Calculated properties

dissociation of gaseous Al(NH2)3 into Al(NH2)2 and NH2 by PBE0-D3(BJ)//ωB97X-D3(BJ) (remark: not checked against measurements) -> bond dissociation energy (BDE) at 0 K 4.38 eV
the gas-phase dissociation AlCl2(OH2) → AlCl2 + H2O by PBE0-D3(BJ)//ωB97X-D3(BJ) (remark: not checked against measurements) -> bond dissociation energy (BDE) at 0 K 0.82 eV
gas-phase dissociation V(OMe)4 → V(OMe)3 + OCH3 by PBE0-D3(BJ)//ωB97X-D3(BJ) (remark: not checked against measurements) -> bond dissociation energy (BDE) at 0 K 3.36 eV
gas-phase dissociation InMe2F → InMe2 + F by CCSD(T)//ωB97X-D3(BJ) (remark: not checked against measurements) -> bond dissociation energy (BDE) at 0 K 5.26 eV
the gas-phase dissociation BH2(NEtMe) → BH(NEtMe) + H by B2GP-PLYP-D3(BJ)//ωB97X-D3(BJ) (remark: not checked against measurements) -> bond dissociation energy (BDE) at 0 K 4.45 eV
gas-phase dissociation RhMe(CO) → RhMe + CO by ωB97M-V//ωB97X-D3(BJ) (remark: not checked against measurements; a ground state's spin is unsure) -> bond dissociation energy (BDE) at 0 K 1.83 eV
the gas-phase dissociation Zr(MeCp)2(OMe) → Zr(MeCp)(OMe) + MeCp by PBE0-D3(BJ)//ωB97X-D3(BJ) (remark: not checked against measurements) -> bond dissociation energy (BDE) at 0 K 4.30 eV
OsF5 → OsF4 + F (gas phase) by ωB97M-V//ωB97X-D3(BJ) (remark: not checked against measurements; a ground state's spin is unsure) -> bond dissociation energy (BDE) at 0 K 3.11 eV
gas-phase dissociation GaMeCl → GaMe + Cl by r2SCAN-D4//ωB97X-D3(BJ) (remark: not checked against measurements) -> bond dissociation energy (BDE) at 0 K 3.17 eV
CBrI → CBr + I (gas phase) by CCSD(T)//ωB97X-D3(BJ) (remark: not checked against measurements) -> bond dissociation energy (BDE) at 0 K 1.99 eV
the gas-phase dissociation SiH(NMe2) → Si(NMe2) + H by PBE0-D3(BJ)//ωB97X-D3(BJ) (remark: not checked against measurements) -> bond dissociation energy (BDE) at 0 K 3.05 eV
CF3CF2CH3 → CH3CFCF3 + F (gas phase), parent molecule: 1,1,1,2,2-pentafluoropropane by PBE0-D3(BJ)//ωB97X-D3(BJ) (remark: not checked against measurements) -> bond dissociation energy (BDE) at 0 K 4.89 eV
the gas-phase dissociation BMe(OH2) → B(OH2) + CH3 by ωB97M-V//ωB97X-D3(BJ) (remark: not checked against measurements) -> bond dissociation energy (BDE) at 0 K 4.00 eV
the gas-phase dissociation PtOBr → PtBr + O by PBE0-D3(BJ)//ωB97X-D3(BJ) (remark: not checked against measurements; a ground state's spin is unsure) -> bond dissociation energy (BDE) at 0 K 3.88 eV
gas-phase dissociation GeCl4(NHMe2) → GeCl3(NHMe2) + Cl by ωB97M-V//ωB97X-D3(BJ) (remark: not checked against measurements) -> bond dissociation energy (BDE) at 0 K 3.26 eV
gas-phase dissociation GaMe2(SiCl3) → GaMe2 + SiCl3 by PBE0-D3(BJ)//ωB97X-D3(BJ) (remark: not checked against measurements) -> bond dissociation energy (BDE) at 0 K 3.04 eV
NbOBr2 → NbBr2 + O (gas phase) by PBE0-D3(BJ)//ωB97X-D3(BJ) (remark: not checked against measurements) -> bond dissociation energy (BDE) at 0 K 7.13 eV
gas-phase bond fission Ge2H6 → 2 GeH3 by B2GP-PLYP-D3(BJ)//ωB97X-D3(BJ) (remark: not checked against measurements) -> bond dissociation energy (BDE) at 0 K 3.01 eV
gas-phase dissociation Mo(OMe)3 → Mo(OMe)2 + OCH3 by r2SCAN-D4//ωB97X-D3(BJ) (remark: not checked against measurements; a ground state's spin is unsure) -> bond dissociation energy (BDE) at 0 K 4.21 eV
gas-phase bond cleavage of CF3CH=CF2 giving CF2CHCF2 + F, parent molecule: 1,1,3,3,3-pentafluoropropene by CCSD(T)//ωB97X-D3(BJ) (remark: not checked against measurements) -> bond dissociation energy (BDE) at 0 K 5.10 eV
the gas-phase dissociation Se(SiH3)Cl → SeCl + SiH3 by PBE0-D3(BJ)//ωB97X-D3(BJ) (remark: not checked against measurements) -> bond dissociation energy (BDE) at 0 K 2.93 eV
gas-phase dissociation HfCl3(acac) → HfCl2(acac) + Cl, acac: acetylacetonato by r2SCAN-D4//ωB97X-D3(BJ) (remark: not checked against measurements) -> bond dissociation energy (BDE) at 0 K 4.21 eV
WF2Cl3 → WFCl3 + F (gas phase) by B2GP-PLYP-D3(BJ)//ωB97X-D3(BJ) (remark: not checked against measurements) -> bond dissociation energy (BDE) at 0 K 4.61 eV
gas-phase dissociation Te2 → Te + Te, parent molecule: ditellurium by CCSD(T)//ωB97X-D3(BJ) (remark: not checked against measurements) -> bond dissociation energy (BDE) at 0 K 2.24 eV